Within HSE06, chalcopyrite ZnGeAs2 (I-42d) is found to have a calculated largest energy gap near the Fermi level of 1.033 eV and a calculated energy separation between the highest filled and lowest empty states of 1.033 eV. In the lab, ZnGeAs2 (I-42d) shows a band gap of 1.15 eV (chalcopyrite, 300 K). Within r²SCAN, the (110) surface of LiCu2Si (Fm-3m) (6.0 Å film) is found to have a work function φ of 4.27 eV.